Relaxed structures from a DFT study of these cases:
- an O vacancy with added F near the interface of Al2SiO5 on GaN(0001)
- an O vacancy near the interface of Al2SiO5 on GaN(0001)

They can include metastable forms and reference structures, such as a clean host or a free molecule. Learned potentials proposed many of the starting structures, and made any amorphous part.

A periodic cell (Al30FGa75H4N75O75Si15, net moment 1 μB), relaxed in r2SCAN:
275
Lattice="11.4785 0 0 -0.4415 11.47 0 0.5053 -0.5656 23.5528" pbc="T T T"
N 3.59 0.922 0.02
N 7.239 8.607 0.035
N 0.995 10.133 0.029
N 0.474 1.662 0.058
N 2.701 3.963 0.08
N 8.079 5.55 0.067
N 10.282 7.844 0.051
N 9.383 10.87 0.068
Ga 8.458 0.719 0.502
Ga 5.388 1.495 0.49
Ga 3.641 7.531 0.542
Ga 7.573 3.735 0.557
Ga 4.515 4.514 0.573
Ga 1.421 5.293 0.63
Ga 9.877 6.005 0.611
Ga 6.701 6.825 0.622
Ga 5.849 9.832 0.564
Ga 2.818 10.553 0.589
Ga 2.25 2.191 0.687
Ga 10.695 3 0.66
Ga 0.585 8.328 0.651
Ga 8.939 9.079 0.719
Ga -0.33 11.376 0.715
N 8.475 0.68 2.479
N 5.401 1.441 2.47
N 7.601 3.736 2.518
N 4.516 4.492 2.544
N 3.621 7.553 2.531
N 5.85 9.873 2.526
N 2.761 10.61 2.549
N 2.297 2.186 2.61
N 10.694 2.974 2.599
N 1.43 5.288 2.579
N 9.829 6.032 2.567
N 6.728 6.803 2.577
N 0.565 8.324 2.583
N 8.951 9.091 2.635
N -0.342 11.37 2.63
Ga 6.718 0.18 3.166
Ga 3.649 0.917 3.191
Ga 0.534 1.691 3.25
Ga 8.913 2.46 3.177
Ga 5.836 3.221 3.164
Ga 2.756 3.99 3.192
Ga 11.147 4.762 3.219
Ga 8.05 5.52 3.186
Ga 4.952 6.28 3.172
Ga 1.888 7.055 3.232
Ga 10.278 7.808 3.232
Ga 7.16 8.585 3.206
Ga 4.083 9.332 3.177
Ga 1.007 10.106 3.233
Ga 9.355 10.889 3.224
N 6.725 0.168 5.131
N 8.927 2.452 5.137
N 5.839 3.219 5.128
N 8.054 5.512 5.149
N 4.955 6.279 5.133
N 4.078 9.337 5.143
N 3.635 0.918 5.151
N 0.543 1.682 5.196
N 2.749 3.979 5.153
N 11.149 4.75 5.167
N 1.877 7.051 5.18
N 10.274 7.816 5.182
N 7.163 8.579 5.161
N 0.993 10.107 5.182
N 9.371 10.876 5.171
Ga 11.579 -0.104 5.83
Ga 8.488 0.674 5.789
Ga 5.395 1.44 5.771
Ga 2.317 2.196 5.805
Ga 10.694 2.965 5.785
Ga 7.602 3.725 5.771
Ga 4.515 4.501 5.771
Ga 1.439 5.261 5.795
Ga 9.822 6.026 5.785
Ga 6.714 6.787 5.773
Ga 3.651 7.555 5.798
Ga 0.563 8.329 5.828
Ga 8.93 9.086 5.797
Ga 5.835 9.852 5.788
Ga 2.76 10.605 5.815
N 8.501 0.666 7.747
N 5.38 1.442 7.726
N 10.703 2.962 7.743
N 7.603 3.717 7.744
N 4.506 4.502 7.732
N 1.441 5.263 7.748
N 9.834 6.025 7.74
N 6.712 6.779 7.735
N 11.571 -0.115 7.801
N 2.307 2.189 7.78
N 3.656 7.544 7.752
N 0.575 8.34 7.788
N 8.933 9.077 7.757
N 5.832 9.848 7.75
N 2.75 10.595 7.785
Ga 6.718 0.178 8.336
Ga 5.81 3.225 8.346
Ga 8.056 5.522 8.317
Ga 3.635 0.901 8.402
Ga 0.528 1.677 8.392
Ga 8.948 2.445 8.359
Ga 2.755 3.987 8.386
Ga 11.161 4.743 8.355
Ga 4.954 6.267 8.415
Ga 1.899 7.044 8.393
Ga 10.282 7.817 8.366
Ga 7.16 8.562 8.369
Ga 4.072 9.312 8.426
Ga 9.355 10.847 8.428
Ga 0.996 10.12 8.477
N 6.709 0.209 10.266
N 8.958 2.457 10.348
N 5.802 3.236 10.317
N 11.179 4.737 10.322
N 8.082 5.512 10.285
N 1.915 7.037 10.336
N 10.316 7.805 10.314
N 7.151 8.534 10.32
N 3.625 0.891 10.379
N 0.5 1.671 10.367
N 2.748 3.983 10.363
N 4.961 6.239 10.396
N 4.074 9.281 10.387
N 9.313 10.832 10.423
N 0.984 10.15 10.51
Ga 7.592 3.733 10.731
Ga 9.858 6.03 10.832
Ga 5.381 1.431 10.919
Ga 2.283 2.185 10.88
Ga 6.732 6.754 10.93
Ga 5.848 9.86 10.882
Ga 8.438 0.677 10.959
Ga 10.71 2.987 10.975
Ga 4.492 4.488 11.047
Ga 1.452 5.283 10.956
Ga 0.598 8.304 10.953
Ga 8.915 8.999 11.021
Ga 11.49 -0.084 11.063
Ga 3.655 7.513 11.128
Ga 2.819 10.572 11.126
H 8.97 8.626 12.508
O 6.039 10.343 12.59
F 7.445 3.567 12.659
O 9.884 5.776 12.721
O 8.327 1.048 12.846
O 5.373 1.745 12.802
O 2.203 2.119 12.752
O 6.934 6.394 12.759
O 0.999 8.149 12.776
O 11.073 0.385 12.926
O 11.074 3.17 12.9
O 4.183 4.157 12.931
O 1.24 5.438 12.87
O 3.614 7.088 12.923
O 3.336 10.438 12.896
Al 0.598 1.79 13.522
Al 6.989 2.012 13.477
Al 11.198 4.836 13.486
Al 3.813 2.256 13.615
Al 8.402 5.87 13.648
Al 2.166 6.684 13.789
Al 9.514 0.211 13.91
O 8.12 10.134 14.05
Si 6.431 10.104 14.091
Si 0.567 8.823 14.187
Al 6.286 7.083 14.331
O 10.502 8.915 14.439
O 1.336 10.214 14.425
Si 2.873 10.807 14.377
Si 4.264 4.776 14.461
O 5.883 8.699 14.646
O 3.409 0.907 14.651
O 8.098 7.232 14.741
O 8.712 4.606 14.805
O 5.526 5.634 14.885
Al 8.876 8.79 14.944
O 6.438 -0.204 15.106
O 7.077 2.502 15.07
O 4.061 3.265 15.146
O 2.936 5.531 15.106
O 1.147 7.548 15.102
O 0.752 1.746 15.2
O 11.182 5.249 15.261
O 9.683 0.79 15.492
O 3.554 10.297 15.842
Si 9.729 4.772 15.997
Al 0.099 6.752 16.452
O 8.758 9.431 16.49
Al 5.601 -0.329 16.638
Al 1.038 0.81 16.563
Si 6.63 2.476 16.573
O 5.264 1.554 16.815
Al 3.568 2.432 16.765
O 10.068 3.366 16.774
O 0.745 10.565 16.848
O 1.788 3.523 16.932
O 9.669 6.12 16.936
Al 9.459 1.427 17.04
Al 2.789 5.073 16.976
O 6.588 3.926 17.222
O 2.656 0.983 17.306
O 1.461 6.189 17.433
O 11.145 8.142 17.417
Al 2.647 10.649 17.392
O 7.715 1.605 17.491
Al 11.704 3.25 17.622
O 3.884 6.625 17.684
O 6.706 6.806 17.702
O 6.526 10.165 17.739
O 3.993 3.903 17.772
O 11.301 1.41 17.858
Si 8.145 9.776 17.887
Si 0.37 9.433 17.967
Al 8.416 6.747 18.238
O 2.009 9.073 18.198
O 4.203 10.837 18.205
O 9.31 -0.196 18.329
Si 5.32 6.918 18.506
Al 2.409 7.343 18.459
Al 5.553 4.095 18.609
O 8.414 8.467 18.815
O 11.293 4.132 19.054
O 4.962 8.327 19.242
Al 5.427 10.087 19.211
O 11.212 10.226 19.183
Al 10.749 0.203 19.263
O 9.172 2.548 19.311
O 8.816 5.315 19.26
Al 7.549 1.728 19.369
O 5.391 5.61 19.538
O 6.208 2.821 19.627
Si 9.76 4.081 19.606
O 7.052 0.096 19.967
O 2.06 6.961 20.057
O 10.689 0.927 20.913
O 5.339 10.022 21.076
O 10.14 3.782 21.229
O 1.734 -0.378 21.284
O 7.709 2.007 21.303
O 1.424 2.569 21.298
O 2.327 4.729 21.305
O 9.382 7.315 21.28
O 6.352 7.508 21.332
O 8.032 9.863 21.319
O 4.621 2.635 21.398
O 0.249 6.007 21.45
O 0.232 8.639 21.434
O 2.927 9.043 21.351
Si 6.257 2.945 21.498
O 6.71 4.49 21.481
Al 5.679 5.883 21.506
Si 2.435 6.355 21.496
O 4.06 6.683 21.489
Al 4.606 8.441 21.54
Si 6.743 10.803 21.472
Al 9.457 2.14 21.583
Al 0.464 4.231 21.584
Al 7.928 8.148 21.691
Al 0.845 0.994 21.761
Al 3.057 3.209 21.787
Si 10.866 7.31 21.845
Si 1.516 9.587 21.808
H 4.046 0.356 22.552
H 8.542 4.997 22.599
H 9.894 10.227 22.602
N 7.179 -0.338 23.241
N 6.326 2.689 23.396
N 2.316 6.521 23.36
N 9.472 1.933 23.451
N 11.692 4.164 23.51
N 5.479 5.716 23.519
N 4.63 8.735 23.492

A periodic cell (Al30FGa75H4N75O75Si15, charge +1), relaxed in r2SCAN:
275
Lattice="11.4785 0 0 -0.4415 11.47 0 0.5053 -0.5656 23.5528" pbc="T T T"
N 3.587 0.925 0.031
N 7.236 8.609 0.044
N 0.991 10.137 0.039
N 0.47 1.666 0.067
N 2.698 3.965 0.089
N 8.076 5.554 0.077
N 10.28 7.848 0.062
N 9.379 10.874 0.077
Ga 8.457 0.726 0.497
Ga 5.384 1.498 0.495
Ga 3.638 7.534 0.541
Ga 7.571 3.736 0.554
Ga 4.512 4.517 0.578
Ga 1.421 5.298 0.635
Ga 9.874 6.009 0.616
Ga 6.696 6.828 0.625
Ga 5.846 9.834 0.565
Ga 2.815 10.556 0.592
Ga 2.246 2.194 0.691
Ga 10.689 3.003 0.658
Ga 0.583 8.332 0.656
Ga 8.936 9.082 0.723
Ga -0.332 11.379 0.718
N 8.471 0.684 2.483
N 5.398 1.442 2.48
N 7.599 3.737 2.522
N 3.618 7.555 2.538
N 5.848 9.875 2.532
N 2.294 2.188 2.618
N 10.69 2.975 2.603
N 4.513 4.494 2.554
N 1.428 5.29 2.588
N 9.826 6.035 2.575
N 6.725 6.805 2.585
N 0.562 8.327 2.592
N 8.948 9.094 2.642
N 2.757 10.612 2.556
N -0.345 11.373 2.637
Ga 6.715 0.181 3.167
Ga 3.645 0.918 3.192
Ga 0.53 1.694 3.249
Ga 8.909 2.463 3.176
Ga 5.834 3.224 3.164
Ga 2.753 3.993 3.193
Ga 11.143 4.764 3.217
Ga 8.047 5.521 3.185
Ga 4.949 6.283 3.171
Ga 1.886 7.058 3.234
Ga 10.275 7.811 3.233
Ga 7.157 8.587 3.205
Ga 4.08 9.334 3.176
Ga 1.004 10.109 3.234
Ga 9.351 10.892 3.223
N 6.721 0.17 5.135
N 8.923 2.454 5.14
N 5.836 3.221 5.131
N 4.951 6.281 5.136
N 4.074 9.339 5.146
N 3.632 0.919 5.155
N 0.539 1.684 5.199
N 2.746 3.98 5.157
N 11.145 4.752 5.168
N 8.05 5.513 5.152
N 1.873 7.053 5.184
N 10.27 7.818 5.186
N 7.159 8.581 5.163
N 0.989 10.11 5.186
N 9.366 10.879 5.173
Ga 11.575 -0.102 5.826
Ga 8.484 0.676 5.787
Ga 5.392 1.442 5.77
Ga 2.313 2.199 5.803
Ga 10.69 2.967 5.782
Ga 7.599 3.727 5.769
Ga 4.512 4.503 5.769
Ga 1.435 5.263 5.792
Ga 9.819 6.027 5.781
Ga 6.711 6.788 5.77
Ga 3.648 7.556 5.796
Ga 0.56 8.331 5.826
Ga 8.926 9.088 5.793
Ga 5.831 9.853 5.786
Ga 2.757 10.606 5.813
N 8.499 0.667 7.745
N 5.377 1.443 7.724
N 10.699 2.963 7.74
N 7.6 3.716 7.743
N 4.504 4.503 7.731
N 1.437 5.262 7.746
N 9.83 6.024 7.737
N 6.709 6.778 7.733
N 5.829 9.849 7.748
N 11.567 -0.114 7.798
N 2.304 2.19 7.779
N 3.653 7.544 7.75
N 0.572 8.342 7.786
N 8.929 9.077 7.754
N 2.747 10.596 7.783
Ga 6.715 0.179 8.332
Ga 5.807 3.226 8.344
Ga 8.053 5.522 8.314
Ga 3.633 0.902 8.398
Ga 0.525 1.678 8.385
Ga 8.945 2.446 8.356
Ga 2.752 3.99 8.383
Ga 11.158 4.744 8.351
Ga 4.952 6.267 8.413
Ga 1.896 7.044 8.388
Ga 10.278 7.817 8.361
Ga 7.156 8.561 8.365
Ga 4.069 9.312 8.422
Ga 9.352 10.848 8.421
Ga 0.992 10.121 8.471
N 6.705 0.21 10.259
N 8.955 2.458 10.342
N 5.799 3.237 10.313
N 11.174 4.737 10.314
N 8.079 5.509 10.28
N 1.908 7.037 10.328
N 10.31 7.804 10.305
N 7.145 8.535 10.315
N 3.622 0.892 10.372
N 0.498 1.673 10.356
N 2.744 3.985 10.357
N 4.959 6.239 10.392
N 4.069 9.281 10.38
N 9.309 10.834 10.411
N 0.979 10.152 10.498
Ga 7.589 3.731 10.732
Ga 9.854 6.029 10.83
Ga 5.379 1.43 10.918
Ga 2.28 2.187 10.875
Ga 6.73 6.752 10.93
Ga 0.592 8.303 10.947
Ga 5.842 9.86 10.879
Ga 11.487 -0.082 11.049
Ga 8.434 0.676 10.954
Ga 10.708 2.988 10.969
Ga 4.489 4.489 11.048
Ga 1.447 5.284 10.953
Ga 8.91 9 11.014
Ga 3.647 7.512 11.122
Ga 2.815 10.572 11.12
H 8.98 8.633 12.498
O 6.038 10.35 12.581
O 2.203 2.113 12.74
F 7.446 3.552 12.65
O 9.88 5.767 12.712
O 8.33 1.04 12.834
O 5.375 1.74 12.795
O 6.936 6.39 12.753
O 0.987 8.15 12.761
O 11.077 0.379 12.905
O 11.074 3.163 12.884
O 4.181 4.153 12.923
O 1.233 5.432 12.86
O 3.603 7.081 12.909
O 3.33 10.434 12.884
Al 0.599 1.784 13.515
Al 6.99 1.997 13.482
Al 11.193 4.828 13.485
Al 3.812 2.248 13.611
Al 8.402 5.864 13.648
Al 2.164 6.671 13.789
Al 9.518 0.195 13.896
O 8.118 10.124 14.038
Si 6.429 10.1 14.083
Si 0.562 8.818 14.177
Al 6.288 7.079 14.33
O 10.497 8.919 14.425
O 1.338 10.204 14.417
Si 2.873 10.798 14.371
Si 4.264 4.769 14.457
O 3.408 0.898 14.639
O 5.876 8.695 14.628
O 8.097 7.228 14.736
O 8.718 4.6 14.8
O 5.527 5.628 14.874
Al 8.876 8.786 14.943
O 6.441 -0.204 15.096
O 7.087 2.498 15.071
O 4.063 3.257 15.139
O 2.936 5.523 15.099
O 1.139 7.538 15.086
O 0.753 1.743 15.19
O 11.182 5.241 15.256
O 9.687 0.784 15.472
O 3.558 10.293 15.833
Si 9.729 4.766 15.998
Al 0.095 6.751 16.45
O 8.752 9.429 16.485
Al 5.606 -0.331 16.633
Al 1.048 0.822 16.563
Si 6.643 2.48 16.575
O 5.279 1.554 16.814
Al 3.583 2.432 16.768
O 10.065 3.364 16.782
O 0.75 10.575 16.844
O 1.783 3.523 16.94
O 9.67 6.118 16.933
Al 9.467 1.406 17.026
Al 2.785 5.072 16.977
O 6.595 3.93 17.223
O 2.668 0.986 17.3
O 1.46 6.191 17.428
O 11.144 8.151 17.399
Al 2.651 10.649 17.386
O 7.734 1.619 17.499
Al 11.7 3.255 17.637
O 3.883 6.627 17.684
O 6.704 6.808 17.702
O 6.527 10.169 17.735
O 3.999 3.906 17.765
O 11.299 1.412 17.858
Si 8.146 9.776 17.885
Si 0.373 9.437 17.958
Al 8.414 6.75 18.236
O 2.01 9.073 18.189
O 4.206 10.836 18.199
O 9.318 -0.197 18.318
Si 5.318 6.922 18.508
Al 2.408 7.345 18.456
Al 5.557 4.101 18.608
O 8.415 8.469 18.815
O 11.289 4.135 19.069
O 4.964 8.33 19.249
Al 5.428 10.09 19.211
O 11.218 10.224 19.181
Al 10.754 0.198 19.264
O 8.812 5.324 19.266
Al 7.543 1.73 19.375
O 9.164 2.555 19.373
O 5.39 5.614 19.541
O 6.202 2.824 19.631
Si 9.758 4.095 19.625
O 7.059 0.091 19.965
O 2.062 6.964 20.055
O 10.688 0.926 20.915
O 5.337 10.027 21.081
O 10.14 3.804 21.25
O 1.734 -0.372 21.295
O 7.687 1.993 21.323
O 1.419 2.575 21.312
O 2.327 4.731 21.315
O 9.382 7.31 21.293
O 6.349 7.509 21.342
O 8.031 9.864 21.332
O 4.615 2.623 21.41
O 0.226 8.649 21.445
O 2.923 9.043 21.362
Si 6.248 2.941 21.505
O 6.699 4.487 21.492
Al 5.673 5.884 21.505
O 0.27 6.02 21.468
Si 2.424 6.359 21.498
O 4.054 6.686 21.5
Al 4.604 8.444 21.54
Si 6.742 10.805 21.476
Al 9.447 2.15 21.559
Al 0.465 4.237 21.595
Al 7.926 8.147 21.696
Al 0.838 0.998 21.766
Al 3.055 3.21 21.794
Si 1.513 9.592 21.814
Si 10.867 7.316 21.855
H 4.042 0.359 22.563
H 8.541 5.003 22.609
H 9.891 10.23 22.611
N 7.176 -0.338 23.251
N 9.469 1.938 23.443
N 6.321 2.692 23.412
N 2.315 6.524 23.373
N 11.69 4.17 23.523
N 5.476 5.718 23.529
N 4.628 8.739 23.5

A periodic cell (Al30FGa75H4N75O75Si15, charge +1), relaxed in r2SCAN:
275
Lattice="11.4785 0 0 -0.4415 11.47 0 0.5053 -0.5656 23.5528" pbc="T T T"
N 3.583 0.936 0.036
N 7.236 8.621 0.047
N 0.991 10.148 0.041
N 0.466 1.676 0.066
N 2.697 3.974 0.086
N 8.072 5.564 0.079
N 10.279 7.857 0.061
N 9.378 10.884 0.082
Ga 8.453 0.735 0.503
Ga 5.38 1.507 0.5
Ga 3.639 7.544 0.546
Ga 7.568 3.746 0.556
Ga 4.509 4.528 0.58
Ga 1.418 5.305 0.633
Ga 9.873 6.017 0.616
Ga 6.695 6.84 0.629
Ga 5.848 9.848 0.57
Ga 2.811 10.569 0.601
Ga 2.241 2.205 0.696
Ga 10.682 3.014 0.656
Ga 0.583 8.341 0.655
Ga 8.936 9.092 0.727
Ga -0.335 11.39 0.723
N 8.464 0.697 2.487
N 5.392 1.455 2.484
N 7.592 3.748 2.524
N 3.613 7.567 2.54
N 5.843 9.889 2.537
N 2.287 2.201 2.622
N 10.683 2.987 2.603
N 4.508 4.505 2.555
N 1.423 5.301 2.587
N 9.821 6.046 2.576
N 6.719 6.817 2.588
N 0.558 8.339 2.591
N 8.943 9.107 2.645
N 2.752 10.626 2.563
N -0.351 11.386 2.641
Ga 6.709 0.196 3.176
Ga 3.64 0.933 3.201
Ga 8.903 2.475 3.183
Ga 5.829 3.236 3.171
Ga 2.748 4.005 3.199
Ga 11.138 4.774 3.22
Ga 8.042 5.532 3.188
Ga 4.943 6.293 3.176
Ga 1.879 7.068 3.236
Ga 10.27 7.822 3.234
Ga 7.152 8.601 3.21
Ga 4.075 9.347 3.181
Ga 0.998 10.121 3.239
Ga 9.344 10.906 3.229
Ga 0.523 1.708 3.256
N 6.712 0.188 5.144
N 8.913 2.468 5.146
N 5.829 3.234 5.138
N 4.941 6.291 5.139
N 4.065 9.353 5.15
N 3.626 0.936 5.165
N 0.529 1.7 5.206
N 2.739 3.994 5.164
N 11.136 4.762 5.171
N 8.042 5.525 5.153
N 1.863 7.065 5.185
N 10.263 7.832 5.185
N 7.15 8.597 5.166
N 0.98 10.125 5.19
N 9.355 10.897 5.179
Ga 11.565 -0.087 5.832
Ga 8.473 0.694 5.802
Ga 5.385 1.46 5.788
Ga 2.303 2.214 5.812
Ga 10.677 2.981 5.796
Ga 7.59 3.74 5.783
Ga 4.505 4.513 5.781
Ga 1.425 5.275 5.798
Ga 9.811 6.041 5.783
Ga 6.701 6.801 5.769
Ga 3.638 7.568 5.797
Ga 0.551 8.345 5.829
Ga 8.919 9.104 5.795
Ga 5.822 9.87 5.792
Ga 2.747 10.622 5.818
N 5.37 1.464 7.748
N 4.497 4.509 7.746
N 9.821 6.041 7.733
N 6.695 6.793 7.725
N 3.638 7.557 7.748
N 11.554 -0.096 7.804
N 8.48 0.689 7.763
N 2.29 2.205 7.788
N 10.678 2.978 7.757
N 7.59 3.733 7.756
N 1.424 5.273 7.752
N 0.562 8.357 7.788
N 8.923 9.096 7.753
N 5.815 9.869 7.754
N 2.735 10.615 7.787
Ga 8.043 5.544 8.319
Ga 6.701 0.193 8.356
Ga 3.621 0.921 8.409
Ga 0.509 1.696 8.394
Ga 8.925 2.466 8.393
Ga 5.809 3.246 8.382
Ga 2.74 4.004 8.394
Ga 11.141 4.762 8.364
Ga 4.939 6.282 8.41
Ga 1.882 7.056 8.392
Ga 10.267 7.829 8.364
Ga 7.148 8.575 8.352
Ga 4.052 9.324 8.419
Ga 9.336 10.868 8.428
Ga 0.979 10.137 8.472
N 6.684 0.215 10.296
N 11.152 4.755 10.325
N 8.064 5.55 10.262
N 1.892 7.049 10.329
N 10.299 7.82 10.307
N 7.139 8.557 10.293
N 3.612 0.915 10.383
N 0.479 1.691 10.365
N 8.927 2.476 10.392
N 5.808 3.257 10.368
N 2.73 4 10.369
N 4.936 6.254 10.381
N 4.047 9.292 10.377
N 9.288 10.862 10.414
N 0.966 10.169 10.499
Ga 7.592 3.785 10.815
Ga 5.371 1.455 10.946
Ga 2.261 2.202 10.883
Ga 9.83 6.051 10.861
Ga 6.707 6.783 10.919
Ga 0.577 8.318 10.946
Ga 5.826 9.857 10.851
Ga 11.47 -0.068 11.042
Ga 8.408 0.698 10.996
Ga 10.69 3.008 10.99
Ga 1.424 5.298 10.962
Ga 8.899 9.02 11.002
Ga 4.476 4.509 11.057
Ga 3.63 7.52 11.122
Ga 2.802 10.591 11.116
H 8.994 8.689 12.489
O 6.008 10.183 12.605
F 7.681 4.04 12.673
O 9.831 5.759 12.732
O 6.856 6.49 12.734
O 5.319 1.646 12.836
O 2.169 2.108 12.751
O 0.986 8.161 12.755
O 11.053 0.377 12.909
O 8.232 0.919 12.898
O 11.057 3.173 12.901
O 4.167 4.123 12.929
O 1.208 5.436 12.87
O 3.592 7.076 12.908
O 3.322 10.456 12.884
Al 0.564 1.791 13.529
Al 11.152 4.848 13.497
Al 3.77 2.252 13.613
Al 8.253 5.59 13.561
Al 6.742 1.285 13.823
Al 2.168 6.647 13.796
Al 9.523 0.13 13.899
Si 6.464 9.958 14.08
O 8.122 10.032 14.077
Si 0.569 8.801 14.179
Al 6.32 7.049 14.363
O 10.506 8.905 14.438
O 1.348 10.182 14.446
Si 2.862 10.802 14.372
Si 4.28 4.743 14.46
O 3.38 0.9 14.658
O 8.111 7.085 14.695
O 5.9 8.656 14.796
O 6.434 -0.175 14.948
O 8.736 4.527 14.874
O 5.559 5.58 14.865
Al 8.891 8.636 14.928
O 7.017 2.475 15.001
O 4.054 3.241 15.149
O 2.959 5.514 15.104
O 1.153 7.525 15.085
O 0.72 1.718 15.205
O 11.199 5.242 15.275
O 9.631 0.75 15.468
O 3.606 10.315 15.825
Si 9.757 4.768 16.029
Si 6.672 2.503 16.54
Al 0.111 6.747 16.456
O 8.746 9.305 16.467
Al 5.621 -0.325 16.625
Al 1.082 0.838 16.585
O 5.318 1.539 16.789
Al 3.609 2.431 16.778
O 10.103 3.366 16.828
O 0.788 10.588 16.863
Al 9.502 1.425 17.01
O 1.795 3.512 16.965
Al 2.801 5.066 16.977
O 9.705 6.127 16.959
O 6.607 3.944 17.198
O 2.702 0.992 17.318
O 1.476 6.184 17.434
O 11.179 8.158 17.4
Al 2.678 10.651 17.392
O 7.766 1.648 17.474
Al 0.244 3.257 17.687
O 3.899 6.628 17.682
O 6.725 6.799 17.675
O 6.54 10.207 17.651
O 4.024 3.907 17.761
Si 8.157 9.764 17.841
O 11.318 1.407 17.875
Si 0.405 9.44 17.966
Al 8.427 6.762 18.235
O 2.043 9.074 18.19
O 4.233 10.847 18.194
O 9.345 -0.22 18.268
Si 5.344 6.93 18.487
Al 2.424 7.34 18.458
Al 5.583 4.115 18.598
O 8.381 8.488 18.827
O 11.302 4.131 19.123
O 5.014 8.35 19.205
Al 5.467 10.101 19.191
O 11.236 10.217 19.187
Al 10.754 0.18 19.262
O 8.816 5.328 19.267
Al 7.543 1.734 19.359
O 9.16 2.558 19.398
O 5.416 5.628 19.531
O 6.205 2.826 19.614
Si 9.754 4.101 19.646
O 7.088 0.073 19.925
O 2.064 6.975 20.057
O 10.681 0.921 20.909
O 5.347 10.041 21.068
O 1.734 -0.363 21.296
O 7.665 1.967 21.32
O 1.415 2.582 21.308
O 10.12 3.81 21.27
O 2.331 4.74 21.311
O 9.382 7.328 21.289
O 6.351 7.526 21.345
O 8.043 9.882 21.341
O 4.612 2.621 21.401
O 0.233 8.654 21.448
O 2.929 9.058 21.363
Si 6.241 2.94 21.509
O 6.694 4.485 21.485
Al 5.68 5.896 21.501
O 0.258 6.025 21.461
Si 2.435 6.367 21.497
O 4.062 6.702 21.489
Si 6.75 10.82 21.471
Al 9.434 2.147 21.552
Al 0.458 4.244 21.584
Al 4.609 8.464 21.559
Al 7.929 8.164 21.699
Al 0.833 1.005 21.765
Al 3.053 3.215 21.791
Si 1.517 9.602 21.817
Si 10.867 7.324 21.854
H 4.037 0.369 22.568
H 8.539 5.011 22.611
H 9.889 10.241 22.616
N 7.172 -0.328 23.251
N 9.461 1.944 23.439
N 6.317 2.701 23.411
N 2.317 6.534 23.368
N 11.689 4.179 23.519
N 5.476 5.729 23.526
N 4.627 8.752 23.507
